LDA (CP2K, unrelaxed, basis: double-ζ polarised) predicts that a Σ5 CSL boundary in Mo with a (310) boundary plane has a specific resistance γ_R of 0.659 fΩ m².